crystal  symmetry  theory  remark  alloy formation enthalpy from the Imm2 parent compounds Be5STe4 and Cd5STe4 [meV atom⁻¹]
Be2Cd3STe4  Imm2  SCAN  doubtful: it includes the strain energy of another functional's geometry  19.48